DFT results

| compound | case | method | ΔE vs. the undeformed cell [meV atom⁻¹] | average in-plane stress (σ$_{xx}$ + σ$_{yy}$)/2 (tensile > 0) [GPa] |
|---|---|---|---|---|
| w-boron nitride | +1% (10$\bar{1}$0) biaxial strain | GGA-PBEsol | 3.666 | 9.957 |